Simulation summary

Task: estimate the r²SCAN+rVV10 result for a polar o-phase (Pca21) Hf0.5Zr0.5O2 (111) layer between two grounded Rh (111) contacts (6 cation planes thick, ordered alloy, fcc Rh strained to fit the film, abrupt single-domain model, polarization counted from cubic fluorite, with 1 O added for each outermost cation at its top interface, polarized toward the top interface, at the interface that the polarization points toward) (remark: not checked against measurements).
Answer: out-of-plane separation Δz between the film's outermost cations and the electrode's terminating plane 3.46 Å, rumpling of the electrode's first atomic plane 0.35 Å, QTAIM charge per unit area on the closer half of the electrode 5.90 e/nm², mean O Bader charge (outermost O sites of the film) -1.10 e and maximum height of the film's O atoms above its outermost cation plane 2.27 Å

Task: estimate the r²SCAN+rVV10 result for a shorted capacitor of polar (Pca21) Hf0.5Zr0.5O2 (001) between O-ended IrO2(100) electrodes (8 cation planes thick, ordered alloy, rutile IrO2 strained to fit the film, abrupt single-domain model, polarization counted from cubic fluorite, with 1/2 N added for each outermost cation at its top interface, polarized away from the top interface, at the interface that the polarization points toward) (remark: not checked against measurements; an electrode reconstructed; the film reconstructed here).
Answer: out-of-plane separation Δz between the film's outermost cations and the electrode's terminating plane 1.52 Å, rumpling of the electrode's first atomic plane 0.51 Å, QTAIM charge per unit area on the closer half of the electrode -2.28 e/nm², mean O Bader charge (outermost O sites of the film) -1.14 e and maximum height of the film's O atoms above its outermost cation plane 1.24 Å

Task: estimate the r²SCAN+rVV10 result for an MFM capacitor at V = 0 (film: Pca21 Hf0.5Zr0.5O2 (001), both electrodes: TiN (111) with Ti termination) (8 cation planes thick, ordered alloy, rock-salt TiN strained to fit the film, abrupt single-domain model, polarization counted from cubic fluorite, with La in place of all the outermost cations and 1/2 O removed for each outermost cation at its top interface, polarized away from the top interface, at the interface that the polarization points away from) (remark: not checked against measurements; the film became distorted at an interface; the film reconstructed here).
Answer: out-of-plane separation Δz between the film's outermost cations and the electrode's terminating plane 3.13 Å, rumpling of the electrode's first atomic plane 0.15 Å, QTAIM charge per unit area on the closer half of the electrode 2.94 e/nm², mean O Bader charge (outermost O sites of the film) -1.43 e and maximum height of the film's O atoms above its outermost cation plane 1.93 Å

Task: estimate the r²SCAN+rVV10 result for a shorted capacitor of wurtzite Al0.67Sc0.33N (0001) between Mo(110) electrodes (8 cation planes thick, ordered alloy with zigzag chains of the rarer cation, bcc Mo strained to fit the film, abrupt single-domain model, with Sc in place of all the outermost cations at its top interface, polarized toward the top interface, at the interface that the polarization points toward) (remark: not checked against measurements).
Answer: out-of-plane separation Δz between the film's outermost cations and the electrode's terminating plane 2.88 Å, rumpling of the electrode's first atomic plane 0.10 Å, QTAIM charge per unit area on the closer half of the electrode -4.02 e/nm², mean N Bader charge (outermost N sites of the film) -1.88 e and maximum height of the film's N atoms above its outermost cation plane -0.66 Å

Q: What does r²SCAN+rVV10 give for a shorted capacitor of wurtzite AlN (0001) between Pt(111) electrodes (8 cation planes thick, fcc Pt strained to fit the film, abrupt single-domain model, with 1/3 H added for each outermost cation at its top interface, polarized away from the top interface, at the interface that the polarization points away from) (remark: not checked against measurements; an electrode reconstructed)?
A: The out-of-plane separation Δz between the film's outermost cations and the electrode's terminating plane is 2.97 Å, the rumpling of the electrode's first atomic plane is 0.63 Å, the QTAIM charge per unit area on the closer half of the electrode is 0.52 e/nm², the mean H Bader charge (outermost H sites of the film) is 0.40 e, the mean N Bader charge (outermost N sites of the film) is -2.01 e and the maximum height of the film's H atoms above its outermost cation plane is 1.42 Å.

Task: estimate the r²SCAN+rVV10 result for a short-circuited Ir(001)/PbZr0.5Ti0.5O3(001)/Ir(001) capacitor with a tetragonal P4mm film (17 cation planes thick, ending in (Zr,Ti)O2, ordered alloy, fcc Ir strained to fit the film, abrupt single-domain model, at the interface that the polarization points away from) (remark: not checked against measurements).
Answer: out-of-plane separation Δz between the film's outermost cations and the electrode's terminating plane 2.29 Å, rumpling of the electrode's first atomic plane 0.00 Å, QTAIM charge per unit area on the closer half of the electrode 1.49 e/nm², mean O Bader charge (outermost O sites of the film) -1.14 e and maximum height of the film's O atoms above its outermost cation plane 0.25 Å

Task: estimate the r²SCAN+rVV10 result for a short-circuited MIM structure (insulator: wurtzite ZnO(0001), electrodes: CoAl(110)) (8 cation planes thick, CsCl-type CoAl strained to fit the film, single domain, at the interface that the polarization points away from) (remark: not checked against measurements; an interface reacted).
Answer: out-of-plane separation Δz between the film's outermost cations and the electrode's terminating plane 2.37 Å, rumpling of the electrode's first atomic plane 0.50 Å, QTAIM charge per unit area on the closer half of the electrode 8.06 e/nm², mean O Bader charge (outermost O sites of the film) -1.39 e and maximum height of the film's O atoms above its outermost cation plane 1.20 Å

Task: estimate the r²SCAN+rVV10 result for a shorted MIM capacitor with a monoclinic (P21/c) ZrO2(001) dielectric and Ir(110) electrodes (8 cation planes thick, clamped to the polar phase's lattice, twofold axis a along the polar phase's long axis, fcc Ir strained to fit the film, abrupt single-domain model, at the wider of its two interfaces) (remark: not checked against measurements).
Answer: out-of-plane separation Δz between the film's outermost cations and the electrode's terminating plane 2.65 Å, rumpling of the electrode's first atomic plane 0.12 Å, QTAIM charge per unit area on the closer half of the electrode -0.09 e/nm², mean O Bader charge (outermost O sites of the film) -1.19 e and maximum height of the film's O atoms above its outermost cation plane 1.01 Å

Task: estimate the r²SCAN+rVV10 result for a shorted FeCAP made of (111)-oriented Pca21 Hf0.5Zr0.5O2 and Ru(0001) electrodes (6 cation planes thick, ordered alloy, hcp Ru strained to fit the film, abrupt single-domain model, polarization counted from cubic fluorite, with Zr in place of all the outermost cations at its top interface, polarized away from the top interface, at the interface that the polarization points away from) (remark: not checked against measurements).
Answer: out-of-plane separation Δz between the film's outermost cations and the electrode's terminating plane 2.90 Å, rumpling of the electrode's first atomic plane 0.15 Å, QTAIM charge per unit area on the closer half of the electrode 1.40 e/nm², mean O Bader charge (outermost O sites of the film) -1.25 e and maximum height of the film's O atoms above its outermost cation plane 0.99 Å

Task: estimate the r²SCAN+rVV10 result for an MFM capacitor at V = 0 (film: Pca21 ZrO2 (001), both electrodes: TiN (111) with Ti termination) (8 cation planes thick, rock-salt TiN strained to fit the film, abrupt single-domain model, polarization counted from cubic fluorite, with 1/2 O removed and 1/2 N added for each outermost cation at its top interface, polarized away from the top interface, at the interface that the polarization points away from) (remark: not checked against measurements).
Answer: out-of-plane separation Δz between the film's outermost cations and the electrode's terminating plane 2.77 Å, rumpling of the electrode's first atomic plane 0.14 Å, QTAIM charge per unit area on the closer half of the electrode 6.67 e/nm², mean N Bader charge (outermost N sites of the film) -1.79 e, mean O Bader charge (outermost O sites of the film) -1.39 e and maximum height of the film's N atoms above its outermost cation plane 1.51 Å

Task: estimate the r²SCAN+rVV10 result for a short-circuited Rh(001)/PbTiO3(001)/Rh(001) capacitor with a tetragonal P4mm film (16 cation planes thick, ending in TiO2 below and PbO above, fcc Rh strained to fit the film, abrupt single-domain model, polarized away from the top interface, at the interface that the polarization points toward) (remark: not checked against measurements).
Answer: out-of-plane separation Δz between the film's outermost cations and the electrode's terminating plane 1.91 Å, rumpling of the electrode's first atomic plane 0.01 Å, QTAIM charge per unit area on the closer half of the electrode -0.31 e/nm², mean O Bader charge (outermost O sites of the film) -1.18 e and maximum height of the film's O atoms above its outermost cation plane -0.20 Å

Task: estimate the r²SCAN+rVV10 result for a shorted capacitor of tetragonal (P4mm) PbZr0.5Ti0.5O3 (001) between SrO-ended SrVO3(001) electrodes (17 cation planes thick, ending in (Zr,Ti)O2, ordered alloy, cubic perovskite SrVO3 strained to fit the film, abrupt single-domain model, at the interface that the polarization points toward) (remark: not checked against measurements).
Answer: out-of-plane separation Δz between the film's outermost cations and the electrode's terminating plane 2.05 Å, rumpling of the electrode's first atomic plane 0.37 Å, QTAIM charge per unit area on the closer half of the electrode -0.48 e/nm², mean O Bader charge (outermost O sites of the film) -1.32 e and maximum height of the film's O atoms above its outermost cation plane -0.23 Å

Q: What does r²SCAN+rVV10 give for a shorted capacitor of tetragonal (P4mm) PbTiO3 (001) between VN(001) electrodes (16 cation planes thick, ending in TiO2 below and PbO above, rock-salt VN strained to fit the film, abrupt single-domain model, polarized toward the top interface, at the interface that the polarization points toward) (remark: not checked against measurements; the electrode is strained by up to 5.3%)?
A: The out-of-plane separation Δz between the film's outermost cations and the electrode's terminating plane is 2.74 Å, the rumpling of the electrode's first atomic plane is 0.35 Å, the QTAIM charge per unit area on the closer half of the electrode is 0.67 e/nm², the mean O Bader charge (outermost O sites of the film) is -1.18 e and the maximum height of the film's O atoms above its outermost cation plane is -0.32 Å.